DFT results

1. beta-Co2As2O7: DFT-PBEsol (remark: doubtful: it relaxed to a cell whose proportions differ from the given one's by over 8%) frequency of the lowest Γ-point optical mode (negative values denote imaginary frequencies) -78.73 cm⁻¹
2. Zn4Se3Te (Amm2), neutral Se vacancy (site 2 of 2), 32-atom cell: DFT-HSE06 computed widest band gap in the vicinity of the Fermi level 2.130 eV, computed occupied-unoccupied gap 2.130 eV
3. Hf4ZrS9Te (P3m1, no. 156), neutral vacant sulfur site (Va(S)) (site 8 of 9), 45-atom cell, from the pure elements: HSE06+D3(BJ) (remark: doubtful: it includes the strain energy of another functional's geometry) ΔEf 4.37 eV
4. Ga2In8As3PSb6 (Pm, no. 6): PET-MAD-S 1.6 (machine-learned potential) polycrystalline shear modulus in the Voigt-Reuss-Hill approximation 23.14 GPa, VRH Young's modulus 59.92 GPa, maximum zone-centre vibrational frequency of the computational cell 299.6 cm⁻¹, energy relative to the composition-weighted average of GaIn4As2Sb3 and GaIn4P2Sb3 in their R3m forms 0.141 meV per atom, Poisson's ratio from the Hill-averaged bulk and shear moduli 0.295, empirical Vickers hardness estimate 3.494 GPa
5. Rb4KF5(110) surface (I4/m, no. 87), 12.4 Å film: DFT-r2SCAN surface formation energy 0.31 J m-2
6. CuGe2As3 (Cc, no. 9), aluminum atom occupying a germanium lattice site (Al(Ge)) (site 1 of 2), 1 in 12: r2SCAN+D3(BJ)-ATM substitution energy E_sub -0.92 eV
7. Fe7Pt3Ni2 (P2/m, no. 10), cobalt atom occupying an iron lattice site (Co(Fe)) (site 4 of 5), 1 in 14: PET-OMat-S (machine-learned potential) substitution energy E_sub 0.09 eV
8. Y3Pt2Au3 (P31m, no. 157), neutral gold self-interstitial (Au(i)), 24-atom cell, from the pure elements: DFT-r2SCAN ΔEf -0.03 eV
9. Cr3Si (Pm-3n), Sn substituting for Si, 1 in 8: SCAN DOS within ~0.4 eV of EF 0.672 states/eV per atom
10. AgCu5 (Amm2), (010) surface, 6.6 Å film: DFT-r2SCAN surface formation energy 1.50 J m-2
11. Ti5Pd3(110) surface (P4/mmm, no. 123), 4.1 Å film: vdW-DF2 computed bandgap 0.00 eV
12. TaFeB(10-10) surface (P-62m, no. 189), 15.3 Å film: PET-OMat-S (machine-learned potential) surface formation energy 3.53 J m-2
13. YbPb(101) surface (P4/mmm, no. 123), 11.0 Å film: DFT-PBEsol vacuum work function 3.66 eV
14. In4AlGaAs4Sb2 (C2/m): DFT-PBEsol DOS within ~0.4 eV of EF 0.462 states/eV per atom, energy relative to the composition-weighted average of In2AlAs2Sb and In2GaAs2Sb in their P-3m1 forms -0.067 meV per atom
15. V4Ru3Co (P4/mmm, no. 123), molybdenum atom occupying a ruthenium lattice site (Mo(Ru)) (8-fold site), 1 in 12: DFT-r2SCAN DOS within ~0.4 eV of EF 0.933 states/eV per atom, spin polarization near the Fermi level 50.24 %, total spin magnetic moment of the cell 15.17 Bohr magnetons, largest atomic spin magnetic moment 1.515 Bohr magnetons
16. Fe5Pt5Pd2, (100) film, about 12 Å thick (on the ordered crystal's own axes), with Ni for the outermost Fe: DFT-PBEsol mean distance to the closest neighbouring atom 2.541 Å, vertical distance between the top and bottom atoms 10.55 Å, nearest-neighbour distance from a substitution site to the rest of the slab 2.402 Å
17. InN (F-43m, no. 216), bromine atom occupying a nitrogen lattice site (Br(N)), 1 in 16: DFT-r2SCAN (remark: doubtful) substitution energy E_sub 1.29 eV
18. CsO2Cl(100) surface (Cmcm, no. 63), 12.9 Å film: PBEsol+D3 E_vac − E_VBM 4.38 eV
19. CaRhSb2 (P4/nmm, no. 129): PET-OMat-S (machine-learned potential) frequency of the lowest Γ-point optical mode (negative values denote imaginary frequencies) 13.45 cm⁻¹
20. Mo2Ni11PdZn2 (I4/mmm, no. 139): PET-OMat-S (machine-learned potential) polycrystalline shear modulus in the Voigt-Reuss-Hill approximation 85.31 GPa, VRH Young's modulus 223.0 GPa, maximum zone-centre vibrational frequency of the computational cell 279.4 cm⁻¹, energy relative to the composition-weighted average of MoPd6Zn and MoNi6Zn in their P4/mmm forms 40.49 meV per atom, Poisson's ratio from the Hill-averaged bulk and shear moduli 0.307, aggregate compressional wave velocity VP 5.716 km/s
21. TiOCl (Pmmn): r2SCAN+D3(BJ) DOS within ~0.2 eV of EF 0.513 states/eV per atom
22. 2H-CuAlO2 (P63/mmc), (10-10) surface, 7.4 Å film: DFT-HSE06 computed lowest direct bandgap 3.762 eV
23. SrMgPdAg (R3m, no. 160): DFT-r2SCAN atomic volume 24.6 Å³ per atom
24. Cd2SeTe (Cm), P substituting for Se (site 4 of 4), 1 in 8: DFT-HSE06 computed widest band gap in the vicinity of the Fermi level 1.272 eV, computed occupied-unoccupied gap 0.000 eV